Computed values

When Nb7Co6 (space group R-3m) (+1% uniaxial strain along [11-20]) is calculated with r2SCAN meta-GGA, the D(E) averaged from about 0.4 eV below to about 0.4 eV above E_F is 1.007 states/eV per atom, the elastic strain energy is 1.159 meV/atom and the σ (uniaxial, tension positive) is 3.022 GPa.

We ran GGA-PBEsol on HfCuPb (space group Pnma) (-1% biaxial strain in the (100) plane) and found that its D(E) averaged from about 0.4 eV below to about 0.4 eV above E_F is 0.536 states/eV per atom, its elastic strain energy is 1.902 meV/atom and its mean in-plane normal stress in the tension-positive convention is -1.617 GPa.

We ran SOGGA on Mn4CoPd15 (space group P4/mmm) and found that its D(E) averaged from about 0.4 eV below to about 0.4 eV above E_F is 1.058 states/eV per atom, its spin polarization near E_F is -4.84 % and its largest atomic spin magnetic moment is 3.844 μ_B.

We ran WC on Sc3As2Se (space group P63/mmc, no. 194) (on the lattice of Sc3As2Te) and found that its D(E) averaged from about 0.4 eV below to about 0.4 eV above E_F is 0.362 states/eV per atom.

When SnGe3Pb10 (space group R3m, no. 160) is calculated with r2SCAN meta-GGA, the D(E) averaged from about 0.4 eV below to about 0.4 eV above E_F is 0.256 states/eV per atom.

When Al3Ti6C2N (space group P6322, no. 182) (-1.5% biaxial strain in the (0001) plane) is calculated with r2SCAN meta-GGA, the D(E) averaged from about 0.4 eV below to about 0.4 eV above E_F is 0.408 states/eV per atom, the elastic strain energy is 6.895 meV/atom and the mean in-plane normal stress in the tension-positive convention is -5.070 GPa.

We ran r2SCAN+D3(BJ) on VZr2Hf3N6 (space group P3m1, no. 156) (+2% biaxial strain in the (0001) plane) and found that its D(E) averaged from about 0.4 eV below to about 0.4 eV above E_F is 0.420 states/eV per atom, its elastic strain energy is 16.61 meV/atom and its mean in-plane normal stress in the tension-positive convention is 11.32 GPa.

When Cr6Ti2C4AsP3 (space group Cm, no. 8) is calculated with HSE06 hybrid DFT, the D(E) averaged from about 0.4 eV below to about 0.4 eV above E_F is 0.302 states/eV per atom, the spin polarization near E_F is -1.76 % and the largest atomic spin magnetic moment is 2.638 μ_B.

We ran DFT-LDA on PdMg2O3 (space group Immm, no. 71) (remark: doubtful: a missing or small moment may come from starting with too little spin, or none) and found that its D(E) averaged from about 0.4 eV below to about 0.4 eV above E_F is 0.487 states/eV per atom.

When AlCu6Ti5 (space group Immm, no. 71) (-0.8% biaxial strain in the (010) plane) is calculated with HSE06 hybrid DFT, the D(E) averaged from about 0.4 eV below to about 0.4 eV above E_F is 0.441 states/eV per atom, the spin polarization near E_F is -0.73 % and the largest atomic spin magnetic moment is 1.105 μ_B.

When Pt5Co2Fe (space group Cm, no. 8) is calculated with GGA-PBEsol, the D(E) averaged from about 0.4 eV below to about 0.4 eV above E_F is 1.130 states/eV per atom, the spin polarization near E_F is -42.01 %, the largest atomic spin magnetic moment is 3.053 μ_B and the total energy with respect to the Cmmm-ordered phase is -2.606 meV/atom.

When Hg6Sr2RaAs6 (space group P-31m, no. 162) is calculated with GGA-PBEsol (remark: doubtful), the D(E) averaged from about 0.4 eV below to about 0.4 eV above E_F is 0.106 states/eV per atom.

We ran rev-vdW-DF2 on STe2 (space group Fmm2, no. 42) (remark: doubtful) and found that its D(E) averaged from about 0.4 eV below to about 0.4 eV above E_F is 0.366 states/eV per atom.

When C8H6N2O2Te4 (space group P-1, no. 2) (+1% biaxial strain in the (010) plane) is calculated with r2SCAN+D3(BJ), the D(E) averaged from about 0.4 eV below to about 0.4 eV above E_F is 0.088 states/eV per atom.

When AgCo7Ta4 (space group R-3m, no. 166) (-3% uniaxial strain along [1-100]) is calculated with GGA-PBEsol, the D(E) averaged from about 0.4 eV below to about 0.4 eV above E_F is 1.352 states/eV per atom, the spin polarization near E_F is -0.85 %, the largest atomic spin magnetic moment is 0.030 μ_B, the elastic strain energy is 12.09 meV/atom and the σ (uniaxial, tension positive) is -10.30 GPa.

When Sn3CuAgNi7 (space group Imm2, no. 44) is calculated with HISS, the D(E) averaged from about 0.4 eV below to about 0.4 eV above E_F is 0.369 states/eV per atom.

We ran AM05+SOC on Ni2MnAs (space group P4/mmm, no. 123) (-1.6% biaxial strain in the (001) plane) and found that its D(E) averaged from about 0.4 eV below to about 0.4 eV above E_F is 0.604 states/eV per atom, its largest atomic spin magnetic moment is 2.750 μ_B and its maximum magnitude of the site-projected orbital moment is 0.021 μ_B.

When NbTa4CrC6 (space group P2/m, no. 10) is calculated with HISS, the D(E) averaged from about 0.4 eV below to about 0.4 eV above E_F is 0.213 states/eV per atom, the spin polarization near E_F is -5.67 % and the largest atomic spin magnetic moment is 2.634 μ_B.

We ran vdW-DF2 on Bi3Sn2Au6Sb (space group Amm2, no. 38) (-1.6% uniaxial strain along [001]) and found that its D(E) averaged from about 0.4 eV below to about 0.4 eV above E_F is 0.444 states/eV per atom.

We ran HSE06 hybrid DFT on Cr4Mo2NbZrC4 (space group I4mm, no. 107) and found that its D(E) averaged from about 0.4 eV below to about 0.4 eV above E_F is 0.463 states/eV per atom.

When Al3Ni2Ru4Ti2Si (space group I4mm, no. 107) (-3% biaxial strain in the (001) plane, other dimensions held) is calculated with GGA-PBEsol, the D(E) averaged from about 0.4 eV below to about 0.4 eV above E_F is 0.414 states/eV per atom, the elastic strain energy is 41.16 meV/atom and the mean in-plane normal stress in the tension-positive convention is -17.64 GPa.

When Mg5Ag (space group I4/mcm, no. 140) (on the lattice of AgIn5) is calculated with HSE06 hybrid DFT, the D(E) averaged from about 0.4 eV below to about 0.4 eV above E_F is 0.362 states/eV per atom.

We ran r2SCAN meta-GGA on Zn2SnPb3Te6 (space group P3m1, no. 156) and found that its D(E) averaged from about 0.4 eV below to about 0.4 eV above E_F is 0.168 states/eV per atom.

When NbWZr2S8 (space group P3m1) (at 0.5 GPa) is calculated with HSE06+D3(BJ), the D(E) averaged from about 0.4 eV below to about 0.4 eV above E_F is 0.223 states/eV per atom.

We ran r2SCAN meta-GGA on Ga2NbO4 (space group Imma, no. 74) and found that its D(E) averaged from about 0.4 eV below to about 0.4 eV above E_F is 0.488 states/eV per atom.

We ran HSE06 hybrid DFT on Cu3LiNa2Si6 (space group R32, no. 155) and found that its D(E) averaged from about 0.4 eV below to about 0.4 eV above E_F is 0.092 states/eV per atom.

When Mn3Si4 (space group I4/mmm, no. 139) (spins alternating (100) planes) is calculated with GGA-PBEsol, the D(E) averaged from about 0.4 eV below to about 0.4 eV above E_F is 0.625 states/eV per atom and the total energy relative to the ferromagnetically initialized calculation is 0.65 meV per Mn atom.

When Hf9Ni11 (space group I4/m) (at 6 GPa) is calculated with HSE12s, the D(E) averaged from about 0.4 eV below to about 0.4 eV above E_F is 0.453 states/eV per atom.

We ran HSE06 hybrid DFT on GaAlCo2Ta8 (space group P422, no. 89) (-1% biaxial strain in the (001) plane) and found that its D(E) averaged from about 0.4 eV below to about 0.4 eV above E_F is 0.560 states/eV per atom, its elastic strain energy is 4.692 meV/atom and its mean in-plane normal stress in the tension-positive convention is -4.654 GPa.

When In2Cu9Ge (space group P4/mmm, no. 123) is calculated with DFT-LDA, the D(E) averaged from about 0.4 eV below to about 0.4 eV above E_F is 0.310 states/eV per atom.

When CO2 (space group Fm-3m, no. 225) is calculated with r2SCAN+rVV10, the D(E) averaged from about 0.4 eV below to about 0.4 eV above E_F is 0.624 states/eV per atom and the ΔE (vs. Pbcn phase) is 3808 meV/atom.

We ran WC on PtTiGe (space group P-43m, no. 215) and found that its D(E) averaged from about 0.4 eV below to about 0.4 eV above E_F is 0.608 states/eV per atom.